First-principles data

tetragonal Ca<sub>4</sub>Ag<sub>3</sub>Bi<sub>8</sub> [P-4m2], neutral bismuth monovacancy (site 1 of 4), 30 atoms per supercell, pure elements as reference by PET-OMAD-S (machine-learned potential) => E<sub>f</sub> 0.79 eV
rhombohedral copper indium sulfide [R3m], neutral sulfur monovacancy (next to 3 Cu and 1 In), 28 atoms per supercell, pure elements as reference by r2SCAN+rVV10 => E<sub>f</sub> 1.43 eV
hexagonal Y<sub>3</sub>O [P6<sub>3</sub>22], neutral oxygen monovacancy, Y-rich environment, 24 atoms per supercell by r2SCAN meta-GGA => E<sub>f</sub> -0.01 eV
cubic Pd<sub>2</sub>AgZn [Fm-3m], neutral antisite silver on the palladium sublattice, 32 atoms per supercell, pure elements as reference by DFT-LDA (remark: doubtful: it includes the strain energy of another functional's geometry) => E<sub>f</sub> 0.56 eV
monoclinic YHf<sub>5</sub>N<sub>6</sub> [C2/m], neutral hafnium monovacancy (site 1 of 3), 36 atoms per supercell, pure elements as reference by rMS-RPBEl (remark: doubtful: it includes the strain energy of another functional's geometry) => E<sub>f</sub> 1.91 eV
monoclinic Cd<sub>2</sub>ZnS<sub>2</sub>Se [Cm], neutral selenium monovacancy (site 2 of 2), 24 atoms per supercell, pure elements as reference by PET-OMAD-S+D3(BJ) (machine-learned potential) => E<sub>f</sub> 2.16 eV
rhombohedral iridium trioxide [R-3c], neutral iridium monovacancy, O-rich environment, 32 atoms per supercell by HSE06 hybrid DFT (remark: doubtful: it includes the strain energy of another functional's geometry) => E<sub>f</sub> 6.05 eV
rhombohedral MnIn<sub>2</sub>SnO<sub>6</sub> [R-3], neutral interstitial fluorine atom, 30 atoms per supercell, pure elements as reference by HSE06 hybrid DFT (remark: not the ground state; doubtful: it includes the strain energy of another functional's geometry) => E<sub>f</sub> -2.18 eV